DFT results

crystal & space group & case & method & remark & result & measured \\
\hline
monoclinic Ga2O3 & - & gallium-site iridium (Ir_{Ga}), at the Ga site with 6 O neighbors (average distance 2.00 Å), spin moment 1 μB in the +1 charge state and 0 μB in the 0 charge state & DD-r2SCAN & - & transition level above valence band (+1/0) 2.94 eV; transition level below conduction band (+1/0) 2.60 eV & Ga2O3 (C2/m): defect level below the conduction band = 2.25 eV (single crystal, for Ir, deep donor, Ir3+/Ir4+, Ga(II) site, optical threshold, photoinduced IR absorption) \\
macedonite (PbTiO3) & - & titanium-site nickel (Ni_{Ti}) & DD-RSH-CAM & less sure for a partly filled d or f shell; this method missed its lab check & transition level above valence band (-1/-2) 0.73 eV; transition level below conduction band (-1/-2) 3.13 eV & - \\
MgAl2O4 spinel & Fd-3m & W on Mg's site & hybrid DFT (HSE06) & spin-orbit coupling matters here, and is left out; less sure for a partly filled d or f shell; the host's gap may be too narrow & transition level above valence band (+4/+3) 1.77 eV; transition level below conduction band (+4/+3) 5.41 eV; transition level above valence band (+3/+2) 2.35 eV; transition level below conduction band (+3/+2) 4.84 eV; transition level above valence band (+2/+1) 4.40 eV; transition level below conduction band (+2/+1) 2.78 eV & - \\
cubic gallium aluminum phosphide (GaAl3P4) & P-43m, #215 & phosphorus-site bromine (Br_{P}), ordered alloy & hybrid DFT (HSE06) & may be too deep; a charge may not be stable; a less sure level & transition level above valence band (+2/+1) 1.80 eV; transition level below conduction band (+2/+1) 0.51 eV; transition level above valence band (+1/0) 1.85 eV; transition level below conduction band (+1/0) 0.45 eV & - \\
β-MoSi2 & P6222, #180 & interstitial phosphorus (P_{i}) & hybrid DFT (HSE06) & an unsure finite-size correction; a lower state may be missing; this method missed its lab check & transition level above valence band (+1/-1) 0.12 eV; transition level below conduction band (+1/-1) 0.42 eV & - \\
monoclinic HfO2 & - & hafnium-site scandium adjacent to oxygen-site fluorine (Sc_{Hf}–F_{O}), charge-state-specific ground-state geometry & DD-r2SCAN & not checked against measurements & transition level above valence band (+1/0) 0.72 eV; pressure coefficient of the transition level's height above the valence band (+1/0) 2 meV/GPa; pressure coefficient of the transition level's depth below the conduction band (+1/0) 6 meV/GPa & - \\
alpha-Al2O3 & R-3c & C on O's site next to La on Al's site, in its lowest form at each charge & hybrid DFT (HSE06) & its two charges lie on unlike sites or axes; not checked against measurements & transition level above valence band (0/-1) 4.48 eV; pressure coefficient of the transition level's height above the valence band (0/-1) 15 meV/GPa; pressure coefficient of the transition level's depth below the conduction band (0/-1) 36 meV/GPa & - \\
zinc-blende CdTe & - & interstitial tellurium (Te_{i}), total spin moment of 1 μB in the +1 charge state and 0 μB in the 0 charge state & hybrid DFT (HSE06) & - & transition level above valence band (+1/0) 0.33 eV; transition level below conduction band (+1/0) 1.19 eV & - \\